First-principles data

We ran harmonic transition-state theory on r²SCAN+rVV10//rev-vdW-DF2 on breakdown of CH$_3$C(C)CC(CH)CH$_3$ already adsorbed on ruthenium (10-11) into CH$_3$C(C)CH* and CH$_3$CC* (remark: the same calculation in rev-vdW-DF2 missed its lab check on barriers) and found that its log10 of the forward rate constant in s⁻¹ (200 °C) is 5.4, its log10 of the forward rate constant in s⁻¹ (300 °C) is 6.8, its log10 of the forward rate constant in s⁻¹ (400 °C) is 7.8 and its log10 of the backward rate constant in s⁻¹ (300 °C, per site at unit coverages) is -0.1.